Simulation summary

LAK gives Ni₃Pt₅Si₄ (I4̄2m) (ordered I4̄2m structure with 58% unlike-atom pairs) (remark: doubtful: it includes the strain energy of another functional's geometry) a ΔE_f of -0.59 eV per atom.

DFT (PBEsol) predicts that Cs4RbAgO2Se (P4/mmm) has a ΔE_f of -1.01 eV per atom.

r2SCAN meta-GGA gives Au₂AgSn (R3m) a ΔE_f of 0.03 eV per atom.

DFT-LDA gives CoNiCu3Al5 (Cm) (remark: doubtful: it includes the strain energy of another functional's geometry) a ΔE_f of -0.38 eV per atom.

RPA@r2SCAN gives Hf2AlN (R3m) a ΔE_f of -1.06 eV per atom.

DFT (PBEsol) predicts that InSc2Ni (P4/mmm) has a ΔE_f of -0.51 eV per atom.

DFT (PBEsol) predicts that CaSn₂S₃ (P3̄m1) has a ΔE_f of -1.02 eV per atom.

r2SCAN meta-GGA predicts that TaRuCu₃Pt (Cc) has a ΔE_f of -0.09 eV per atom.

PET-OMat-S (machine-learned potential) gives Zn₂SSe (Pm) a ΔE_f of -0.75 eV per atom.

optB86b-vdW predicts that CoNi (C2/m) has a ΔE_f of 0.01 eV per atom.

r2SCAN meta-GGA predicts that ScNi₆Zn (P6̄m2) has a ΔE_f of -0.19 eV per atom.

r2SCAN meta-GGA gives VAlO₃ (P6₃/mmc) a ΔE_f of -2.97 eV per atom.

DFT-LDA gives C3H3BrN2O3 (P21/m) a ΔE_f of -0.30 eV per atom.

SCAN+rVV10 gives BaCa2Al2Ga2 (R-3m) (remark: doubtful: it includes the strain energy of another functional's geometry) a ΔE_f of -0.37 eV per atom.

SevenNet-0 (machine-learned potential) predicts that LiNaTa₂O₆ (Amm2) has a ΔE_f of -2.66 eV per atom.

DFT (PBEsol) gives KAt (F-43m) a ΔE_f of -1.30 eV per atom.

DFT (PBEsol) predicts that PdAl3Bi3 (I4mm) has a ΔE_f of -0.09 eV per atom.

vdW-DF-cx predicts that CoCu₃Pt₄ (P4/mmm) (remark: doubtful: it includes the strain energy of another functional's geometry) has a ΔE_f of -0.10 eV per atom.

DFT (PBEsol) gives MgSn₄S₅ (I4/m) a ΔE_f of -0.63 eV per atom.

AM05 predicts that UPt₂Si₂ (P4/nmm) (remark: doubtful: it includes the strain energy of another functional's geometry) has a ΔE_f of -0.76 eV per atom.

DFT-LDA gives IrPd₂NiSi₄ (Pm) (remark: doubtful: it includes the strain energy of another functional's geometry) a ΔE_f of -0.64 eV per atom.

DFT (PBEsol) predicts that SrPtSi₃ (I4mm) has a ΔE_f of -0.73 eV per atom.

DFT (PBEsol) gives La4SnTeSe2 (I4/mmm) a ΔE_f of -1.60 eV per atom.

BLYP predicts that Ti3Ag3Pt2 (R-3m) (remark: doubtful: it includes the strain energy of another functional's geometry) has a ΔE_f of -0.17 eV per atom.

HSE06 hybrid DFT gives MgV₂S₄ (Pnnm) a ΔE_f of -1.20 eV per atom.

SevenNet-0 (machine-learned potential) gives Mn₇Pt (P4/mmm) (remark: not the ground state) a ΔE_f of 0.04 eV per atom.

vdW-DF3-opt1 predicts that PdCu₆Ge (P6̄m2) (remark: doubtful: it includes the strain energy of another functional's geometry) has a ΔE_f of -0.06 eV per atom.

r2SCAN+D4 gives silver gallium selenide (Ibam) (remark: doubtful: it includes the strain energy of another functional's geometry) a ΔE_f of -0.44 eV per atom. In the lab, AgGaSe2 (I-42d) shows a formation enthalpy of -239.4 kJ/mol (298 K, EMF).

MACE-MPA-0 (machine-learned potential) predicts that Hf₃Zr₃GaBi₂ (P6̄2m) has a ΔE_f of -0.36 eV per atom.

MACE-MPA-0 (machine-learned potential) predicts that Ti₅TaSb₂ (P4̄m2) has a ΔE_f of -0.37 eV per atom.

r2SCAN meta-GGA predicts that TiRuAs₂O₈ (Amm2) has a ΔE_f of -1.44 eV per atom.

r2SCAN+D3(BJ) predicts that AuGaSTe (R3m) has a ΔE_f of -0.16 eV per atom.